When a Ga₄Mn₃(0001) slab (#166) (d_slab = 19.5 Å) is calculated with r²SCAN, the net spin moment is 1.15 Bohr magnetons per atom.
When a SnRuVTi(110) slab (#216) (d_slab = 4.4 Å) is calculated with HSE12s, the net spin moment is 0.76 Bohr magnetons per atom.
We ran r2SCAN+rVV10 on a CoFe₄(010) slab (#69) (d_slab = 7.9 Å) and found that its net spin moment is 2.58 Bohr magnetons per atom.
When a CoLaBC(001) slab (#129) (d_slab = 7.7 Å) is calculated with vdW-DF-cx, the net spin moment is 0.01 Bohr magnetons per atom.
We ran LDA on NiCoRhIr (#160) and found that its net spin moment is 0.56 Bohr magnetons per atom.
When Mn2Au3Al (P4mm) is calculated with HSE06, the net spin moment is 1.49 Bohr magnetons per atom.
When a sheet of MnSnSe4 (P2/m) (2 layers) is calculated with LDA, the net spin moment is 0.48 Bohr magnetons per atom.
When the (001) surface of CrAl12 (Im-3) (7.5 Å film) is calculated with HSE06, the net spin moment is 0.17 Bohr magnetons per atom.
When Pt₆Co₅W (#65) is calculated with HSE06, the net spin moment is 0.94 Bohr magnetons per atom.
When MoMgF₆ (#12) is calculated with r2SCAN+D3(BJ), the net spin moment is 0.25 Bohr magnetons per atom.
When Co₄Fe₄SiGe₃ (#6) is calculated with vdW-DF-cx, the net spin moment is 0.91 Bohr magnetons per atom.
When a Fe₂GdB₂(100) slab (#139) (d_slab = 5.4 Å) is calculated with HISS, the net spin moment is 2.25 Bohr magnetons per atom.
We ran HSE06 on the (10-10) surface of CsMnBr3 (P63/mmc) (6.5 Å film) (remark: not the ground state) and found that its net spin moment is 1.00 Bohr magnetons per atom.
We ran LDA on a Rh2O3(II)-type ferric oxide(100) slab (d_slab = 6.9 Å) and found that its net spin moment is 1.37 Bohr magnetons per atom.
When a NiPdF₂(112̄0) slab (#166) (d_slab = 4.3 Å) is calculated with BLYP, the net spin moment is 0.49 Bohr magnetons per atom.
When a NiPd₄(101) slab (#139) (d_slab = 8.1 Å) is calculated with MS1, the net spin moment is 0.55 Bohr magnetons per atom.